Calculated properties

With DFT-HSE06, we obtain for vaterite-type GdBO3 in No. 15 a high-frequency dielectric constant of 3.32, an index of refraction of 1.82, a birefringence δ of 0.015, a below-gap reflectance of 0.085 and an α_e of 5.89 Å³ per formula unit. Measurements on GdBO3 (phase not stated) find a refractive index of 1.822 (at 589 nm, middle principal value).

Calculations on beta-AlNaO2 with DFT-HSE06 yield a high-frequency dielectric constant of 2.43, an index of refraction of 1.56, a birefringence δ of 0.012, a below-gap reflectance of 0.048 and an α_e of 3.78 Å³ per formula unit. In experiments on it, the refractive index is 1.566 (at 589 nm).

Calculations on Cs2LiFeC6N6 in No. 225 with DFT-HSE06 yield a high-frequency dielectric constant of 2.57, an index of refraction of 1.60, a birefringence δ of 0.000, a below-gap reflectance of 0.054 and an α_e of 24.0 Å³ per formula unit.

With DFT-HSE06, we obtain for NaSnP in P63mc a high-frequency dielectric constant of 8.97, an index of refraction of 2.99, a birefringence δ of 0.603, a below-gap reflectance of 0.249 and an α_e of 13.1 Å³ per formula unit.

Calculations on WBi6O12 in No. 148 with DFT-HSE06 yield a high-frequency dielectric constant of 5.62, an index of refraction of 2.37, a birefringence δ of 0.015, a below-gap reflectance of 0.165 and an α_e of 42.7 Å³ per formula unit.

With DFT-HSE06, we obtain for PdSr2BaO5 in No. 71 a high-frequency dielectric constant of 5.12, an index of refraction of 2.26, a birefringence δ of 0.292, a below-gap reflectance of 0.150 and an α_e of 19.0 Å³ per formula unit.

Calculations on Ca3GeS4 in Pmm2 with DFT-HSE06 yield a high-frequency dielectric constant of 6.37, an index of refraction of 2.52, a birefringence δ of 0.287, a below-gap reflectance of 0.187 and an α_e of 27.8 Å³ per formula unit.

With DFT-HSE06, we obtain for szmikite (MnSO4·H2O) a high-frequency dielectric constant of 2.52, an index of refraction of 1.59, a birefringence δ of 0.081, a below-gap reflectance of 0.052 and an α_e of 7.76 Å³ per formula unit. In the lab, MnSO4·H2O (C2/c) shows a refractive index of 1.595 (szmikite, at 589 nm, single value).

Calculations on YSbO4 in No. 14 with DFT-r2SCAN yield a high-frequency dielectric constant of 4.02, an ionic dielectric constant of 10.6, an index of refraction of 2.00, a birefringence δ of 0.053, a below-gap reflectance of 0.112 and an α_e of 8.97 Å³ per formula unit.

With DFT-HSE06, we obtain for FeN2F2 in No. 12 a high-frequency dielectric constant of 2.08, an index of refraction of 1.44, a birefringence δ of 0.030, a below-gap reflectance of 0.033 and an α_e of 4.46 Å³ per formula unit.

With DFT-HSE06, we obtain for CsSn2As3O12 in No. 167 a high-frequency dielectric constant of 2.94, an index of refraction of 1.71, a birefringence δ of 0.038, a below-gap reflectance of 0.069 and an α_e of 26.1 Å³ per formula unit.

Calculations on CoY3O6 in No. 36 with r2SCAN+U and HSE06 yield a high-frequency dielectric constant of 4.09, an ionic dielectric constant of 10.5, an index of refraction of 2.02, a birefringence δ of 0.115, a below-gap reflectance of 0.114 and an α_e of 16.1 Å³ per formula unit.

With DFT-HSE06, we obtain for IrMgBiO6 in No. 163 a high-frequency dielectric constant of 23.3, an index of refraction of 4.83, a birefringence δ of 3.478, a below-gap reflectance of 0.432 and an α_e of 22.7 Å³ per formula unit.

With DFT-r2SCAN, we obtain for Ba3Sc4O9 in R-3m (remark: has imaginary modes) a high-frequency dielectric constant of 4.33, an index of refraction of 2.08, a birefringence δ of 0.060, a below-gap reflectance of 0.123, an α_e of 28.9 Å³ per formula unit and a highest infrared-active longitudinal optical mode frequency of 728 cm⁻¹.

Calculations on EuPS3 in No. 14 with r2SCAN and HSE06 yield a high-frequency dielectric constant of 4.95, an ionic dielectric constant of 3.57, an index of refraction of 2.22, a birefringence δ of 0.031, a below-gap reflectance of 0.144 and an α_e of 15.8 Å³ per formula unit.

With r2SCAN+U and HSE06, we obtain for ZnFeO5P in No. 9 a high-frequency dielectric constant of 3.55, an ionic dielectric constant of 12.5, an index of refraction of 1.89, a birefringence δ of 0.241, a below-gap reflectance of 0.094 and an α_e of 10.2 Å³ per formula unit.

With DFT-r2SCAN, we obtain for mullite-type Al2Ga2Bi2O9 (remark: has imaginary modes) a high-frequency dielectric constant of 4.16, an index of refraction of 2.04, a birefringence δ of 0.072, a below-gap reflectance of 0.117, an α_e of 22.7 Å³ per formula unit and a highest infrared-active longitudinal optical mode frequency of 881 cm⁻¹.

With DFT-HSE06, we obtain for Cr2GaKO8 in No. 12 a high-frequency dielectric constant of 3.15, an index of refraction of 1.78, a birefringence δ of 0.129, a below-gap reflectance of 0.078 and an α_e of 17.7 Å³ per formula unit.

Calculations on SiSb in No. 12 with r2SCAN and r2SCAN+rVV10 yield a high-frequency dielectric constant of 12.5, an ionic dielectric constant of 0.28, an index of refraction of 3.54, a birefringence δ of 0.323, a below-gap reflectance of 0.313 and an α_e of 10.6 Å³ per formula unit.

With r2SCAN and r2SCAN+rVV10, we obtain for K5AuP2 in P63/mmc (remark: has imaginary modes) a high-frequency dielectric constant of 5.24, an ionic dielectric constant of 6.23, an index of refraction of 2.29, a birefringence δ of 0.548, a below-gap reflectance of 0.154 and an α_e of 35.4 Å³ per formula unit.

Calculations on CeAsO4F in No. 62 with DFT-HSE06 yield a high-frequency dielectric constant of 3.72, an index of refraction of 1.93, a birefringence δ of 0.113, a below-gap reflectance of 0.101 and an α_e of 11.7 Å³ per formula unit.

Calculations on NZP-type RbHf2P3O12 with DFT-r2SCAN yield a high-frequency dielectric constant of 2.80, an ionic dielectric constant of 6.01, an index of refraction of 1.67, a birefringence δ of 0.029, a below-gap reflectance of 0.064 and an α_e of 23.7 Å³ per formula unit.

Calculations on InAgP2O7 in No. 14 with DFT-HSE06 yield a high-frequency dielectric constant of 2.84, an index of refraction of 1.69, a birefringence δ of 0.020, a below-gap reflectance of 0.065 and an α_e of 12.9 Å³ per formula unit.

Calculations on UCaLiF8 in No. 82 with DFT-HSE06 yield a high-frequency dielectric constant of 2.31, an index of refraction of 1.52, a birefringence δ of 0.032, a below-gap reflectance of 0.043 and an α_e of 10.8 Å³ per formula unit.

With DFT-HSE06, we obtain for KLiSO4 in P31c a high-frequency dielectric constant of 2.15, an index of refraction of 1.47, a birefringence δ of 0.001, a below-gap reflectance of 0.036 and an α_e of 6.51 Å³ per formula unit. Experimentally, KLiSO4 (II, P63) has a size of the birefringence of 0.0006 (at 546.1 nm). Experimentally, KLiSO4 (hexagonal, P63) has a refractive index of 1.4717 (at 589 nm, along c).

Calculations on crednerite MnCuO2 with r2SCAN+U and HSE06 yield a high-frequency dielectric constant of 5.80, an ionic dielectric constant of 3.74, an index of refraction of 2.41, a birefringence δ of 0.505, a below-gap reflectance of 0.171 and an α_e of 6.80 Å³ per formula unit.

Calculations on Cd4TeSe3 in No. 215 with r2SCAN and r2SCAN+rVV10 yield a high-frequency dielectric constant of 6.86, an ionic dielectric constant of 3.32, an index of refraction of 2.62, a birefringence δ of 0.000, a below-gap reflectance of 0.200 and an α_e of 37.7 Å³ per formula unit.

Calculations on Nb7LaO19 in No. 150 with DFT-HSE06 yield a high-frequency dielectric constant of 5.29, an index of refraction of 2.30, a birefringence δ of 0.037, a below-gap reflectance of 0.155 and an α_e of 47.9 Å³ per formula unit.

With DFT-HSE06, we obtain for VSnZnF6 in No. 163 a high-frequency dielectric constant of 2.70, an index of refraction of 1.64, a birefringence δ of 0.008, a below-gap reflectance of 0.059 and an α_e of 11.2 Å³ per formula unit.

Calculations on BeZn3S4 in No. 215 with DFT-r2SCAN yield a high-frequency dielectric constant of 5.32, an ionic dielectric constant of 2.97, an index of refraction of 2.31, a birefringence δ of 0.000, a below-gap reflectance of 0.156 and an α_e of 20.5 Å³ per formula unit.

Calculations on In2SeS in No. 156 with DFT-HSE06 yield a high-frequency dielectric constant of 6.17, an index of refraction of 2.48, a birefringence δ of 0.252, a below-gap reflectance of 0.181 and an α_e of 19.4 Å³ per formula unit.

Calculations on Na3InP2O8 in No. 12 with DFT-HSE06 yield a high-frequency dielectric constant of 2.58, an index of refraction of 1.61, a birefringence δ of 0.047, a below-gap reflectance of 0.054 and an α_e of 13.6 Å³ per formula unit.